Calculated properties

formula; symmetry; case; theory; remark; result
C11b Cr2Al; I4/mmm; Ga substituting for Al, 1 in 9; DFT (LDA); doubtful: the average over energy may be far from the value at the Fermi level itself, and can even change the other way; electronic DOS in a window of about ±0.4 eV centered on the Fermi energy 0.790 states/eV per atom
monoclinic LaZnAl; No. 12; neutral C interstitial defect, 24-atom cell; DFT (r2SCAN); -; maximum host-atom displacement 0.155 angstrom
famatinite-type Cu3AsSe4; -; Nb-on-Cu substitution (site 2 of 2), 1 in 15; DFT-PBEsol; -; electronic DOS in a window of about ±0.4 eV centered on the Fermi energy 0.380 states/eV per atom
IrAg8; I4/mmm; neutral Ag vacancy (next to 11 Ag and 1 Ir), 27-atom cell, Ir-rich; DFT (r2SCAN); -; energy of formation 1.26 eV